Computed values

r²SCAN+rVV10 with HSE06 band edges predicts that Os(0001) on Sn-ended SrSnO3(010) (orthorhombic perovskite structure) has an electron barrier of 1.05 eV.